Calculated properties

r²SCAN gives Si substituting for Zr in an off-center position in ZrSi (#63) an Ω<sub>rel</sub> (supercell size: 192 sites) of 1.0 Å³, a d<sub>min</sub>(defect–Si) of 2.30 Å, an off-centre displacement of the Si defect atom from its site of 0.68 Å and a Q<sub>Bader</sub>(Si), defect atom of -0.30 e.